Simulation summary

Compound & System & Theory & Remark & Surface-normal component of the infrared intensity per cell [km/mol] \\
\hline
H-covered Si(110) surface & band of the Ge-H stretch of GeH bonded to Ge and two Si (2 modes per cell) at the reacting site before the step H* + H* → H2(g) (at two bonded surface atoms (Ge-H and Ge-H)), 1.3 nm² cell & rev-vdW-DF2 & not checked against measurements & 31 \\
OH-terminated α-cristobalite SiO2(101) with 4.9 single Si-OH groups per nm² & band of the O-H stretch of weakly hydrogen-bonded OH bonded to Si (2 modes per cell) at the reacting site before the step O-H* + SiPh(OMe)3 → O-SiPh(OMe)2* + MeOH, 1.6 nm² cell & rev-vdW-DF2 & not checked against measurements & 34 \\